## Cd2Si2AsP3 (space group C2, monoclinic)
r²SCAN results
ρ: 4.26 g/cm3
ΔE vs. competing phases: 3 meV per atom
E_coh per atom: 3.33 eV/atom

## double perovskite NbScBa2O6 (space group Fm-3m, cubic)
r²SCAN+rVV10 results
ρ: 6.09 g/cm3
ΔE vs. competing phases: -93 meV per atom
E_coh per atom: 6.73 eV/atom

## Pt3Mg2Ca (space group P6/mmm, hexagonal)
r²SCAN results
ρ: 9.93 g/cm3
E_coh per atom: 4.57 eV/atom
density of states at the Fermi energy: 0.426 per eV per atom

## sodium indium tungstate (space group P2/c, monoclinic)
r²SCAN results
ρ: 7.10 g/cm3
ΔE vs. competing phases: -31 meV per atom
E_coh per atom: 5.78 eV/atom
experiment: density = 7.14 g/cm³ (X-ray density, X-ray diffraction)